Computed values

| Compound | Symmetry | System | Method | Remark | Result |
|---|---|---|---|---|---|
| Mo3Si5C8 | P3m1 | - | DFT (LDA) | - | DOS near E_F (about ±0.4 eV) 0.395 states/eV per atom |
| LaGa3 intermetallic | #221 | - | DFT-PBEsol | without LO-TO splitting | highest-frequency Γ mode without LO–TO splitting 176 cm-1 |
| ordered BaHf0.5Zr0.5O3 | #123 | - | TPSS | - | theoretical lowest direct bandgap 3.658 eV |
| RuH3 | R-3c | at 8 GPa | DFT-PBE | - | volume per atom 6 A^3/atom |